Calculated properties

## calcium gold arsenide CaAuAs (No. 187), (112̄0) surface, t_film = 10.8 Å
HSE12s results
work function: 3.88 eV

## intermetallic CoSn₄ (No. 125), (1 0 0) surface, t_film = 12.4 Å
r2SCAN+rVV10 results
remark: doubtful
density of states within about 0.2 eV of the Fermi level: 0.471 states/eV per atom

## strontium tantalum oxide Sr₂TaO₄ (No. 139), Taᵢ⁰ defect, 35-atom simulation cell, with respect to the elemental phases
N12 results
remark: doubtful: it includes the strain energy of another functional's geometry
defect formation energy: 6.24 eV

## intermetallic Mg₅Y₃ (No. 65)
HSE12s results
density of states within about 0.4 eV of the Fermi level: 0.670 states/eV per atom

## hafnium gallium carbide Hf₃GaC₂ (No. 194)
HSEsol results
density of states within about 0.4 eV of the Fermi level: 0.189 states/eV per atom

## lithium manganese fluoride LiMnF₄ (No. 14), (0 1 0) surface, t_film = 9.3 Å
DFT-r2SCAN results
electron affinity: 5.82 eV

## intermetallic Hf₇TiCo₄Au₄ (No. 8)
DFT-PBEsol results
volume: 17.0 Å³ per atom

## CaLaAgTe3 (P21/m), (010) surface, 8.7 Å film
HSE12s results
calculated smallest direct gap: 1.711 eV